compound & system & functional & remark & E_initial (ref. neutral site + isolated H atom) [eV] & energy of the transition state relative to the neutral site alone and a free H atom [eV] & EFS relative to neutral site + free H atom [eV] \\
\hline
O vacancy in the vicinity of the a-SiO2/a-HfO2 interface (model no. 2) & 5.3 Å into the amorphous SiO2 from interface 1, total charge 0, reaction: Si-Si + a free H atom → Si• + H-Si, or a bridge of H & r2SCAN+rVV10 & one path at one site in one model; not checked against measurements & -0.14 & -0.05 & -1.88 \\